Computed values

zircon-type HfSiO4, P–H defect pair (P_Si–H_i), in the q = -2 charge state by r2SCAN (remark: such values missed their lab check, which had only other elements) => initial-state Hf 4f core-level binding energy shift relative to the pristine crystal for an atom 3.5 Å from the defect center -0.52 eV, initial-state Hf 4f core-level binding energy shift relative to the pristine crystal for an atom 4.0 Å from the defect center -0.97 eV, initial-state Hf 4f core-level binding energy shift relative to the pristine crystal for an atom 5.1 Å from the defect center -1.15 eV
monoclinic HfO2 (P21/c), La on Hf's site next to Si on Hf's site, charge -1 by r2SCAN (remark: such values missed their lab check, which had only other elements) => initial-state Hf 4f core-level binding energy shift relative to the pristine crystal for an atom 3.8 Å from the defect center -0.58 eV, initial-state Hf 4f core-level binding energy shift relative to the pristine crystal for an atom 4.5 Å from the defect center -0.23 eV, initial-state Hf 4f core-level binding energy shift relative to the pristine crystal for an atom 4.8 Å from the defect center -0.58 eV